Computed values

r2SCAN meta-GGA run on K3ScCr2Se6 (C2/m, No. 12) finished: net magnetization = 0.50 μ_B/atom
r2SCAN meta-GGA run on PdPtAuB (R3m, No. 160) finished: single-crystal elastic constant C11 = 201 GPa, single-crystal elastic constant C12 = 129 GPa, single-crystal elastic constant C13 = 162 GPa, single-crystal elastic constant C33 = 238 GPa, single-crystal elastic constant C44 = 58.1 GPa, single-crystal elastic constant C14 = 0.4 GPa
r2SCAN meta-GGA run on Cu6Zn2Al (C2/m, No. 12) finished: average volume per atom = 12.2 A^3/atom
r2SCAN meta-GGA run on Th2Mn2Si2C (C2/m, No. 12) finished: Th 6d projected DOS at the Fermi level (states/eV per Th atom) = 0.63, Th 5f projected DOS at the Fermi level (states/eV per Th atom) = 0.22, Mn 3d projected DOS at the Fermi level (states/eV per Mn atom) = 0.75, Si 3p projected DOS at the Fermi level (states/eV per Si atom) = 0.17, C 2p projected DOS at the Fermi level (states/eV per C atom) = 0.12